Computed values

formula  case  theory  remark  result
aqueous cleavage of the Si-H bond of Si(OSiH3)2(SiH3)-H (a cluster model of silicon's native oxide) by HF with H3O⁺  explicit solvation by 3 extra waters, 1 molar etchant in preassociated form, associative channel  ωB97M-V/SMD//B3LYP-D4  this method missed its lab check  electronic energy ΔE of the prereaction complex referenced to the free reactants -28.7 kJ mol⁻¹; TS1 electronic energy relative to infinitely separated reactants (Si-F bond forming, 2 H transfers) -6.1 kJ mol⁻¹; ΔE_elec of the intermediate (adduct) vs. separated reactants -17.0 kJ mol⁻¹; electronic energy of TS2 (Si–H bond cleavage and H transfer) relative to separated reactants 15.6 kJ mol⁻¹; product complex (PC) electronic energy relative to infinitely separated reactants -126.5 kJ mol⁻¹
the aqueous cleavage of the Sc-O bond of ScCl2(H2O)-OSc(OH)2(H2O) (a cluster model of Sc2O3) by water  3 further explicit waters, in pure water, hydrolysis  ωB97M-V/SMD//B3LYP-D4  this method missed its lab check; includes the metal's uptake of water; the metal may hold too few waters; forms with a further bridge, which can be much lower, were left out  electronic energy ΔE of the prereaction complex referenced to the free reactants -168.9 kJ mol⁻¹; electronic barrier to Sc–O bond scission measured from the separated reactants -115.3 kJ mol⁻¹; product complex (PC) electronic energy relative to infinitely separated reactants -127.5 kJ mol⁻¹
Si–Si bond cleavage by water in the Si cluster model Si(SiH3)(OH)2-SiH3 in the aqueous phase  associative mechanism, in pure water, 6 extra water molecules treated explicitly  ωB97M-V/SMD//B3LYP-D4  this method missed its lab check  electronic energy ΔE of the prereaction complex referenced to the free reactants -54.0 kJ mol⁻¹; Eel(TS1) − Eel(separated reactants) for Si–O bond formation with H transfer 17.0 kJ mol⁻¹; electronic energy of adduct IM1 with respect to the separated reactants 12.6 kJ mol⁻¹; electronic energy of the second transition state (Si–Si bond breaking) with respect to the isolated reactants 26.7 kJ mol⁻¹; Eel(INT2, bond cleaved, new group on the center) − Eel(separated reactants) 4.0 kJ mol⁻¹; electronic energy of TS3 (H transfer) relative to the separated reactants 16.6 kJ mol⁻¹
aqueous Si(OSiH3)(OH)F-OSiH3 + H2F3⁻ reaction (Si–O cleavage, SiO2 cluster model)  3 additional explicit H₂O, etchant at 1 mol L⁻¹, associative reaction path  ωB97M-V/SMD//B3LYP-D4  this method missed its lab check  electronic energy ΔE of the prereaction complex referenced to the free reactants -42.9 kJ mol⁻¹; electronic energy of transition state 1 (silicon–fluorine bond formation) referenced to the infinitely separated reactants -49.7 kJ mol⁻¹; electronic energy of adduct IM1 with respect to the separated reactants -68.7 kJ mol⁻¹; ΔE(TS2, H transfer) relative to separated reactants -44.9 kJ mol⁻¹; relative electronic energy of the second intermediate (adduct, separated reactants set to zero) -43.8 kJ mol⁻¹; electronic energy of the silicon–oxygen bond cleavage transition state (TS3) referenced to the infinitely separated reactants -41.3 kJ mol⁻¹
the aqueous cleavage of the Sn-O bond of Sn(OH)-OSnOH (a cluster model of SnO) by F⁻  3 further explicit waters, etchant at 1 mol/L, a path on which the metal first binds the new group  ωB97M-V/SMD//B3LYP-D4  this method missed its lab check; includes the metal's uptake of water; the metal may hold too few waters; forms with a further bridge, which can be much lower, were left out  electronic energy ΔE of the prereaction complex referenced to the free reactants -129.1 kJ mol⁻¹; electronic energy of transition state 1 (tin–fluorine bond formation) referenced to the infinitely separated reactants -109.3 kJ mol⁻¹; relative electronic energy of the intermediate with the bond uncleaved and a new ligand other than water at the metal center (separated reactants = 0) -153.0 kJ mol⁻¹; ΔE(TS2, Sn–O cleavage) relative to separated reactants -125.6 kJ mol⁻¹; product complex (PC) electronic energy relative to infinitely separated reactants -132.3 kJ mol⁻¹
the aqueous oxidation of the Si-Si bond of SiF3-SiH2BH3⁻ (a cluster model of boron-doped silicon) by HO2⁻  3 further explicit waters, etchant at 1 mol/L, multistep oxidation  ωB97M-V/SMD//B3LYP-D4  this method missed its lab check; continuum solvation is poor at so high a charge  electronic energy ΔE of the prereaction complex referenced to the free reactants -25.2 kJ mol⁻¹; ΔE_elec of the intermediate (adduct) vs. separated reactants -86.0 kJ mol⁻¹; TS2 electronic energy relative to separated reactants (Si-O forms, Si-Si breaks, O-O breaks, H transfer) -35.1 kJ mol⁻¹; product complex (PC) electronic energy relative to infinitely separated reactants -649.8 kJ mol⁻¹
splitting of the silicon–nitrogen bond of SiF2-NH in the SiF2NH(SiH2NH)3 ring, a molecular model of silicon nitride, on reaction with H3PO4 in water  3 additional explicit H₂O, etchant at 1 mol L⁻¹, associative reaction path  ωB97M-V/SMD//B3LYP-D4  this method missed its lab check  electronic energy ΔE of the prereaction complex referenced to the free reactants -38.1 kJ mol⁻¹; Eel(TS1) − Eel(separated reactants) for Si–O bond formation with H transfer -18.6 kJ mol⁻¹; electronic energy of adduct IM1 with respect to the separated reactants -85.6 kJ mol⁻¹; relative electronic energy of the second intermediate (adduct, separated reactants set to zero) -82.6 kJ mol⁻¹; ΔE(TS2, Si–N cleavage) relative to separated reactants -46.0 kJ mol⁻¹; product complex (PC) electronic energy relative to infinitely separated reactants -121.4 kJ mol⁻¹
aqueous-phase Si–H bond scission by H2O with NH3 assistance in the Si model cluster Si(SiH3)(OH)2-H  3 additional explicit H₂O, etchant at 1 mol L⁻¹, associative reaction path  ωB97M-V/SMD//B3LYP-D4  this method missed its lab check  electronic energy ΔE of the prereaction complex referenced to the free reactants -44.8 kJ mol⁻¹; Eel(TS1) − Eel(separated reactants) for Si–O bond formation with H transfer -12.9 kJ mol⁻¹; ΔE_elec of the intermediate (adduct) vs. separated reactants -35.2 kJ mol⁻¹; electronic energy of TS2 (Si–H bond cleavage and H transfer) relative to separated reactants 13.7 kJ mol⁻¹; product complex (PC) electronic energy relative to infinitely separated reactants -111.7 kJ mol⁻¹